With HSE, we obtain for Zn_Sn–N_O in rutile stannic oxide (charge 0, spin 1/2, about C1 symmetry, nucleus: Sn with 5 O at 2.02 to 2.11 Å and 1 N at 2.16 Å, 2.16 Å from the atom with the most spin) (remark: the isotropic part lacks core polarization) a smallest-magnitude principal value of the ¹¹⁹Sn hyperfine tensor of 292 MHz, an intermediate-magnitude principal value of the ¹¹⁹Sn hyperfine tensor of 295 MHz and a largest-magnitude principal value of the ¹¹⁹Sn hyperfine tensor of 321 MHz.